{"formula": "ordered Cd0.75Zn0.25S0.75Te0.25", "sg": "No. 156", "case": "+2% strain along the [11-20] axis, no transverse cell relaxation", "xc": "SevenNet-0+D3(BJ) (machine-learned potential)", "strain energy [meV per atom]": 1.845, "uniaxial tensile stress (negative in compression) [GPa]": 1.187}
{"formula": "W3Se3S2Te", "sg": "Cm", "xc": "r2SCANh", "absorption edge at α = 10 μm⁻¹ [eV]": 2.391, "power reflection coefficient at 589 nm [%]": 35.65, "refractive index at 589 nm": 3.964, "extinction coefficient κ (λ = 589 nm)": 0.019, "refractive index at 193 nm": 2.312, "extinction coefficient κ (λ = 193 nm)": 2.476}
{"formula": "BiSb3SeTe5", "case": "sheet, +2% uniaxial strain in its plane, at right angles to a shortest lattice vector", "xc": "DFT-LDA", "remark": "doubtful", "electron affinity [eV]": 4.76}
{"formula": "Fe2NiPd", "sg": "No. 129", "xc": "DFT (PBEsol)", "average volume per atom [Å3/atom]": 12.0}
{"formula": "Rh2Pd3", "sg": "No. 166", "case": "uniaxial [1-100] strain of -0.8%", "xc": "DFT (PBEsol)", "N(E) within ~0.2 eV of EF [states/eV per atom]": 1.718, "strain energy [meV per atom]": 0.812, "uniaxial tensile stress (negative in compression) [GPa]": -2.069}
{"formula": "AmO2", "sg": "I41/amd", "xc": "r2SCAN-L", "magnetic moment per atom [Bohr magnetons per atom]": 1.67}
{"formula": "CaO2", "sg": "I4/mmm", "xc": "HSE06 hybrid DFT", "average volume per atom [Å3/atom]": 12.3}
{"formula": "LuVPO", "sg": "No. 51", "case": "+1% (100) biaxial strain", "xc": "DFT (PBEsol)", "average volume per atom [Å3/atom]": 16.4}
{"formula": "BaAs2O6", "sg": "No. 15", "case": "uniaxial [001] strain of -0.75%", "xc": "r2SCAN meta-GGA", "harmonic average of the effective mass of holes over crystal directions [mₑ]": 2.036, "strain energy [meV per atom]": 0.397, "uniaxial tensile stress (negative in compression) [GPa]": -1.022}
{"formula": "NbCo4Ge6", "sg": "No. 121", "xc": "PET-OMat-S (machine-learned potential)", "Voigt–Reuss–Hill shear modulus [GPa]": 45.66, "VRH-averaged elastic modulus E [GPa]": 123.5, "second-order elastic constant C11 [GPa]": 237.8, "second-order elastic constant C12 [GPa]": 80.45, "second-order elastic constant C13 [GPa]": 90.37, "second-order elastic constant C33 [GPa]": 265.8}
{"formula": "V2Ru3", "sg": "I4/mmm", "xc": "DFT (PBEsol)", "N(E) within ~0.2 eV of EF [states/eV per atom]": 0.883}
{"formula": "Hf5Ru3", "sg": "No. 123", "xc": "WC", "N(E) within ~0.2 eV of EF [states/eV per atom]": 0.703}
{"formula": "ordered In0.2Al0.8As0.8Sb0.2", "sg": "No. 119", "xc": "PET-OMat-S (machine-learned potential)", "Voigt–Reuss–Hill shear modulus [GPa]": 33.00, "VRH-averaged elastic modulus E [GPa]": 83.42, "second-order elastic constant C11 [GPa]": 109.8, "second-order elastic constant C12 [GPa]": 23.43, "second-order elastic constant C13 [GPa]": 44.05, "second-order elastic constant C33 [GPa]": 87.47}
{"formula": "ordered SnSe0.5Te0.5", "case": "2D form", "xc": "HSE06 hybrid DFT", "electron affinity [eV]": 3.39}
{"formula": "Zn4InPbSi2As8", "sg": "No. 38", "xc": "r2SCAN meta-GGA", "a-axis length [Å]": 8.109, "cell length b [Å]": 8.140, "length of lattice vector c [Å]": 11.39, "calculated density [g/cm3]": 5.472, "⟨dNN⟩ [Å]": 2.423, "smallest first-neighbour distance of indium [Å]": 2.634}
{"formula": "C6H6O4", "sg": "No. 4", "case": "pressurized to 2 GPa", "xc": "PBEsol+D3", "theoretical energy gap [eV]": 3.13}
{"formula": "CdSnS2", "sg": "No. 47", "xc": "DFT (PBEsol)", "formation energy from the elements [eV per atom]": -0.48}
{"formula": "Pb5MgSe3Te3", "sg": "P3m1", "xc": "GFN1-xTB (tight binding)", "average volume per atom [Å3/atom]": 27.0}
{"formula": "Ti5Pd", "sg": "P4/mmm", "case": "+0.8% uniaxial strain along [001]", "xc": "vdW-DF3-opt2", "N(E) within ~0.2 eV of EF [states/eV per atom]": 1.285}
{"formula": "CdHgOTe", "sg": "P-4", "case": "-0.75% biaxial strain in the (001) plane", "xc": "MACE-MPA-0+D3(BJ) (machine-learned potential)", "strain energy [meV per atom]": 0.104, "direction-averaged in-plane stress σip (positive for tension) [GPa]": -0.093}
{"formula": "Cu2SnSe2Te", "sg": "No. 44", "xc": "MACE-MPA-0 (machine-learned potential)", "formation energy from the elements [eV per atom]": -0.25}
{"formula": "SrSi4O9", "sg": "No. 5", "xc": "MACE-MPA-0 (machine-learned potential)", "compression modulus [GPa]": 146}
{"formula": "ordered MoSn0.5Ge0.5", "sg": "No. 160", "xc": "r2SCAN+rVV10", "remark": "doubtful: it includes the strain energy of another functional's geometry", "formation energy from the elements [eV per atom]": 0.31}
{"formula": "WPtNi2Al4", "sg": "No. 160", "case": "uniaxial [11-20] strain of +1.5%", "xc": "EAM (force field)", "strain energy [meV per atom]": -10.86, "uniaxial tensile stress (negative in compression) [GPa]": -3.723}